DFT results

quartz (O2Si) [#154], Bi dopant on a Si site (Bi_Si), charge 0, spin 1/2, about C1 symmetry, nucleus: O with 1 Si at 1.62 Å and 1 Bi at 2.11 Å, with the most spin
functional: PBEsol on HSE06 geometries
remark: the sign means little, as η is near 1
e²qQ/h for ¹⁷O: -5.09 MHz

HfSiO4 [I41/amd], Y on Hf's site next to Y on Hf's site, charge 0, spin 1, about C2h symmetry, nucleus: Hf with 8 O at 2.10 to 2.30 Å, 4.14 Å from the atom with the most spin, mean of 2 alike
functional: DD-PBE0 on HSE06 geometries
remark: the isotropic part lacks core polarization
¹⁷⁷Hf Fermi contact hyperfine interaction: -1.20 MHz
dipolar ¹⁷⁷Hf hyperfine coupling constant T (A∥ = a_iso + 2T): 0.11 MHz

non-crystalline MgAl2O4, one Ar atom, at one cell's bottleneck, in a ring of 4 Al, 1 Mg and 5 O atoms, centred 1.36 Å from the nearest atom of the undisturbed glass, closest contact Ar to O 2.37 Å, at the transition state
functional: r2SCAN+rVV10
remark: a learned potential made the glass; bonds of the glass change; a lower path may be missing
QTAIM charge of Ar: -0.08 e
maximum host-atom displacement: 1.71 angstrom
glass-network distortion energy ΔE_dist: 2.64 eV
residual deformation energy of the host after guest removal: 1.12 eV

amorphous indium zinc oxide with an atomic In:Zn ratio of 1:5, Zn atom (bonded to 4 O; 3.10 Å from the defect) at an O vacancy with one H 2.6 Å away (charge +1; as H on metal; the missing O was bonded to 1 In and 3 Zn; the metals nearest to the vacant site are Zn at 2.4 Å, Zn at 2.6 Å, Zn at 2.7 Å, In at 2.9 Å and Zn at 3.1 Å)
functional: HSE06 on r2SCAN geometries
remark: such values missed their lab check; a learned potential made the glass; includes a lasting rearrangement of the glass; the sign means little, as η is near 1
⁶⁷Zn NQCC (C_Q): 27.9 MHz

clean Ru(0001), ordered monolayer of the carboxylic acid C19H38O2 (R-COOH → RCOO* + ½ H2, R = octadecyl), coverage 5.29 molecules nm⁻², 1 per surface cell
functional: rev-vdW-DF2
remark: this kind of calculation missed its lab check; such changes were mostly too negative
work-function modification Δϕ due to the coating: -1.82 eV

fluorinated hexagonal (wurtzite) ZnO(10-10) with a surface F density of 11.9 nm⁻², N atom (bonded to 2 C and Si, and to Zn of the surface) of intact adsorbed SiMe3(NMe2), adsorbate coverage of 0.75 per nm²
functional: r2SCAN ΔSCF on r2SCAN+rVV10 geometries
remark: its lab check passed, but had no case like this; the surface is metastable, as it has a lower form; a bond of the surface opens
binding energy Eb of the nitrogen 1s level with respect to the vacuum level of the surface without adsorbates (calibrated to one measured line): 406.07 eV

reaction 3 Al(N(CH3)2)3(g) + 2 NiCp(NO)(g) + 9/2 H2(g) → Ni2Al3(s) + 2 CpH(g) + 3 HN(CH3)2(g) + 6 CH3NCH2(g) + 2 NH3(g) + 2 H2O(g)
functional: rev-vdW-DF2
remark: this method missed its lab check, putting depositions too far uphill
E_elec(products) − E_elec(reactants): -0.11 eV
ΔG_rxn (200 °C, each gas at 1 bar): -4.73 eV
ΔG_rxn (300 °C, each gas at 1 bar): -5.74 eV
ΔG_rxn (400 °C, each gas at 1 bar): -6.73 eV

cubic BP, Li dopant on a B site (Li_B), using elemental reference phases for the atomic chemical potentials
functional: r2SCAN with HSE06 band edges
remark: not checked against measurements
formation energy ΔEf with the Fermi level at the center of the bandgap: 3.83 eV
most stable charge state with the Fermi level at midgap: -1 e

gas-phase ion-pair formation e⁻ + Sn(NMe2) → Sn⁻ + NMe2⁺ (rearranged) + e⁻
functional: PBE0-D3(BJ)//ωB97X-D3(BJ)
remark: not checked against measurements
minimum energy thermochemically required for the reaction at 0 K: 7.09 eV

wurtzite AlN with Zn on 16.7% of the cation sites and Zr on 16.7% of the cation sites, (0001) film at +1% biaxial strain, one quasi-random Al32Zn8Zr8N48 cell, uniform polarization reversal through the layered hexagonal structure
functional: LDA
remark: not checked against measurements
ferroelectric switching energy barrier: 224.1 meV per formula unit
energy difference between the reversed and initial states at fixed dopant positions: -8.0 meV per formula unit
spontaneous polarization Ps (half the switched charge along c): 112.9 μC/cm²

amorphous In-Ga oxide (In:Ga = 1:5), O atom (of a hydroxyl; neighbours Ga at 1.93 Å (which has 4 O), Ga at 2.03 Å (5 O), In at 2.46 Å (6 O); H at 0.997 Å; 1.0 Å from the defect) at interstitial H (charge +1; as a hydroxyl; nearest metals Ga at 2.5 Å, In at 2.6 Å, Ga at 2.6 Å, Ga at 2.7 Å and In at 2.8 Å)
functional: HSE06 ΔSCF on r2SCAN geometries
remark: a learned potential made the glass; without the cell's charged background, about 0.2 eV higher per unit of positive charge
O 1s chemical shift in binding energy, referenced to the average of all O sites in the defect-free film: 1.90 eV

W(CO)4(ads) → W(CO)3(ads) + CO(ads) on W(110)
functional: harmonic transition-state theory on optB88-vdW//rev-vdW-DF2
remark: the same calculation in rev-vdW-DF2 missed its lab check on barriers
log10 kb (s⁻¹ per site, unit coverages) at 300 °C: 5.1

reaction Mo(cyclo[CCHCHCHCHCH])(C6H6)* → Mo(C6H6)* + cyclo[CCHCHCHCHCH]* on Mo/Si-terminated tetragonal MoSi2(110)
functional: r2SCAN+rVV10//rev-vdW-DF2
remark: this method puts whole depositions too far uphill
reaction energy at infinite separation of the adsorbed species: -0.02 eV

aqueous Al(OH)2(H2O)-PH2 + HBr reaction (Al–P cleavage, AlP cluster model), 1 M pre-complexed etchant, +3 explicit H2O, new metal-ligand bond forms first
functional: ωB97M-V/C-PCM//B3LYP-D4
remark: this method missed its lab check; includes the metal's uptake of water; the metal may hold too few waters
reactant-complex free energy at 25 °C, referenced to the free reactants: -29.4 kJ/mol
G(TS1) − G(separated reactants) for H transfer at 25 °C: 8.3 kJ/mol
relative free energy of intermediate 1 from the separated reactants, bond intact and no new group except water on the metal, 25 °C: -94.7 kJ/mol
Gibbs free energy of TS2 (Al–Br bond formation) relative to the separated reactants at 25 °C: -61.5 kJ/mol
ΔG of the second intermediate vs. separated reactants (bond intact, new ligand other than H2O on the metal, 25 °C): -70.3 kJ/mol
Gibbs free energy of the product complex relative to the separated reactants at 25 °C: -99.8 kJ/mol

first transition state (TS1) along the pathway by which HF breaks the Al–Sb bond of AlCl2(H2O)-SbH2 (a cluster representing AlSb) in water, 3 further explicit waters, etchant at 1 mol/L, a path on which the metal first binds the new group; at this point: Al-F forms and H transfer
functional: B3LYP-D4/C-PCM
Al–Sb distance to the leaving group: 2.666 angstrom
imaginary-mode frequency νi (magnitude): 126 1/cm
incipient Al–F bond length: 2.355 angstrom
angle between the incoming and leaving groups at the reaction center: 84 °

Zn on Ta's site in amorphous Ta50Si20N30, mean over sites
functional: PBEsol on r2SCAN geometries
remark: not checked against measurements; a learned potential made the glass; sites were chosen for an easy hop of the host's atom
binding energy to a neighboring Ta vacancy (positive = attractive): 0.08 eV

gas-phase insertion pathway from TiI4 + SiHCl to Ti(SiHClI)I3
functional: ωB97M-V//ωB97X-D3(BJ)
remark: this method missed its lab check on transition metals' reaction enthalpies
enthalpy of reaction at 298 K: -127.8 kJ/mol
reaction Gibbs energy ΔrG at 100 °C and 1 bar: -70.6 kJ/mol
reaction Gibbs energy ΔrG at 200 °C and 1 bar: -54.4 kJ/mol
reaction Gibbs energy ΔrG at 300 °C and 1 bar: -38.1 kJ/mol
reaction Gibbs energy ΔrG at 400 °C and 1 bar: -21.9 kJ/mol

aqueous reaction H3PO4 + Sc(OH)2(OScF2(H2O))(H2O) → ScF2(OP(O)(OH)2)(H2O) + Sc(OH)3(H2O), 1 M in pure H2O, no dissociation, no explicit solvent waters
functional: LC-ωPBE-D3(BJ)/SMD//B3LYP-D4
remark: checked against only a few measurements
Gibbs free energy of reaction at 25 °C: -10.5 kJ/mol

InP [F-43m], Fe on In's site at the P core of the 90° Shockley partial, Burgers vector 1/6⟨112⟩, line along ⟨110⟩, glide plane (111), core structure: glide set, with the double-period reconstruction, one defect per 16.7 Å of line
functional: HSE06 on r2SCAN geometries
remark: not checked against measurements
stable q (core site, EF − EV = Eg/2): -1 e
ground-state charge of the defect in bulk material away from the dislocation, EF at the middle of the band gap: -1 e
ε(0/-1) − E_VBM in the bulk: 0.62 eV

Zn-doped wurtzite BeO with Zn on 16.7% of cation sites, zero stress, single Be40Zn8O48 SQS, lowest-energy unconstrained switching path found, 48 f.u. reversed
functional: r²SCAN
remark: not checked against measurements
ferroelectric switching energy barrier: 55.9 meV per formula unit

hydroxylated monoclinic HfO2(-111), with 2.3 terminal OH and 2.3 bridging OH per nm², band of the bend of OH bonded to two Hf (the 3rd highest in wavenumber of 4 such; one mode per cell) at the reacting site after the step O-H* + SiCl4 → O-SiCl3* + HCl, 1.3 nm² cell
functional: r2SCAN+rVV10
remark: such values missed their lab check in r2SCAN+rVV10; the product may have lower forms; less sure, as it couples to atoms that were held
harmonic wavenumber: 821 1/cm
harmonic wavenumber with deuterium substituted for hydrogen: 599 1/cm

amorphous GeSe2, reaction Ge-Se + HBr → Ge-Br + H-Se of one molecule with one Ge-Se bond, at one 2.39 Å bond picked for a low transition state, with the attacked Ge bonded to 4 Se, and the leaving Se to 2 Ge at an angle of 103° to the bond
functional: r2SCAN+rVV10
remark: this method missed its lab check on reaction energies; a learned potential made the glass; counted from a lower form of the glass
reaction free energy (25 °C, 1 bar of each gas): 0.43 eV
reaction free energy (400 °C, 1 bar of each gas): 0.96 eV
reaction free energy (900 °C, 1 bar of each gas): 1.63 eV

4H-SiC [P63mc], Be on Si's site, 4H polytype, charge 0, spin 1, on the hexagonal site of Si, about Cs symmetry, nucleus: Si with 4 C at 1.87 to 1.90 Å, 1.87 Å from the atom with the most spin, mean of 2 alike, the higher in isotropic coupling's size of 2 such
functional: r2SCAN on HSE06 geometries
integrated spin magnetization in the atom's Voronoi volume: 0.004 electrons

Sb at an Ta site in a-Ta50Si20N30, averaged over sites
functional: PBEsol on r2SCAN geometries
remark: not checked against measurements; a learned potential made the glass
site-substitution energy against elemental bulk Sb and Ta: 2.85 eV